Computed values

When tetragonal Pt9 Zn2 Zr1 in P4/mmm is calculated with r2SCAN, the real part ε_1 of the complex permittivity for 633 nm light is 12 and the optical dielectric constant (imaginary part, 633 nm) is 30.
We ran r2SCAN on orthorhombic In3 La2 Rh4 in Cmce and found that its real part ε_1 of the complex permittivity for 633 nm light is 0.29 and its optical dielectric constant (imaginary part, 633 nm) is 21.
We ran r2SCAN on orthorhombic Si2 Y1 Zr1 in Pmc2₁ and found that its real part ε_1 of the complex permittivity for 633 nm light is 4.7 and its optical dielectric constant (imaginary part, 633 nm) is 16.
We ran r2SCAN on cubic Nb6 Sb1 Sn1 in Pm3̄ and found that its real part ε_1 of the complex permittivity for 633 nm light is 2.5 and its optical dielectric constant (imaginary part, 633 nm) is 26.
We ran r2SCAN on rhombohedral As2 Sc1 Y1 in R3̄m and found that its real part ε_1 of the complex permittivity for 633 nm light is 8.8 and its optical dielectric constant (imaginary part, 633 nm) is 12.
When orthorhombic Al1 Cu3 in Pmmm is calculated with r2SCAN, the real part ε_1 of the complex permittivity for 633 nm light is -14 and the optical dielectric constant (imaginary part, 633 nm) is 6.0.
When RhPt in P4/mmm is calculated with r2SCAN, the real part ε_1 of the complex permittivity for 633 nm light is -29 and the optical dielectric constant (imaginary part, 633 nm) is 26.
We ran r2SCAN+rVV10 on orthorhombic Ag1 Ba1 Bi3 in Pmn2₁ and found that its real part ε_1 of the complex permittivity for 633 nm light is -3.0 and its optical dielectric constant (imaginary part, 633 nm) is 18.
We ran r2SCAN+rVV10 on orthorhombic Nb1 Rb1 Se3 in Cmc2₁ and found that its real part ε_1 of the complex permittivity for 633 nm light is 8.7 and its optical dielectric constant (imaginary part, 633 nm) is 10.
When orthorhombic Al2 Ga1 Pt8 in Immm is calculated with r2SCAN, the real part ε_1 of the complex permittivity for 633 nm light is -4.2 and the optical dielectric constant (imaginary part, 633 nm) is 26.
When hexagonal Al3 Ge2 Ru1 Sc3 in P6̄2m is calculated with r2SCAN, the real part ε_1 of the complex permittivity for 633 nm light is 10 and the optical dielectric constant (imaginary part, 633 nm) is 20.
We ran r2SCAN on orthorhombic Ag3 Cu2 Pd7 in Fmmm and found that its real part ε_1 of the complex permittivity for 633 nm light is -9.5 and its optical dielectric constant (imaginary part, 633 nm) is 17.
We ran r2SCAN on tetragonal Mg1 Nb1 Sc1 in P4/nmm and found that its real part ε_1 of the complex permittivity for 633 nm light is -9.3 and its optical dielectric constant (imaginary part, 633 nm) is 25.
When Ca2Mg2Cu3 in C2/m is calculated with r2SCAN, the real part ε_1 of the complex permittivity for 633 nm light is -12 and the optical dielectric constant (imaginary part, 633 nm) is 7.4.
We ran r2SCAN on tetragonal In1 Ni1 Rh1 Ti1 in I4̄m2 and found that its real part ε_1 of the complex permittivity for 633 nm light is 13 and its optical dielectric constant (imaginary part, 633 nm) is 25.
When hexagonal Al1 Co1 Zr1 in P6̄2m is calculated with r2SCAN, the real part ε_1 of the complex permittivity for 633 nm light is 7.2 and the optical dielectric constant (imaginary part, 633 nm) is 33.
We ran r2SCAN+rVV10 on Sr4YSe5 in I4/m and found that its real part ε_1 of the complex permittivity for 633 nm light is 3.2 and its optical dielectric constant (imaginary part, 633 nm) is 0.31.
We ran r2SCAN on Pd8InSn2 in C2/m and found that its real part ε_1 of the complex permittivity for 633 nm light is -5.5 and its optical dielectric constant (imaginary part, 633 nm) is 15.
When orthorhombic La1 Sb2 in Cmce is calculated with r2SCAN+rVV10, the real part ε_1 of the complex permittivity for 633 nm light is 3.0 and the optical dielectric constant (imaginary part, 633 nm) is 11.
We ran r2SCAN on Mg2MoGa3 in Cmcm and found that its real part ε_1 of the complex permittivity for 633 nm light is 10 and its optical dielectric constant (imaginary part, 633 nm) is 18.
We ran r2SCAN on monoclinic Au8 Ca1 Ga2 in C2/m and found that its real part ε_1 of the complex permittivity for 633 nm light is -17 and its optical dielectric constant (imaginary part, 633 nm) is 21.
We ran r2SCAN on rhombohedral La2 Zn2 Zr3 in R3m and found that its real part ε_1 of the complex permittivity for 633 nm light is -2.9 and its optical dielectric constant (imaginary part, 633 nm) is 26.
We ran r2SCAN on tetragonal Ca4 Pd3 Zn1 in I4/mcm and found that its real part ε_1 of the complex permittivity for 633 nm light is -8.4 and its optical dielectric constant (imaginary part, 633 nm) is 11.
We ran r2SCAN on orthorhombic Ca1 Ga1 Sr1 Zn1 in Amm2 and found that its real part ε_1 of the complex permittivity for 633 nm light is -7.7 and its optical dielectric constant (imaginary part, 633 nm) is 9.7.